Calculations on MnIrO₆ [C2, #5] with r²SCAN+rVV10 yield a net magnetic moment of 0.0 μB/atom.

With r2SCAN, we obtain for CuCrZrSe4 [Imma] a net magnetic moment of 0.0 μB/atom.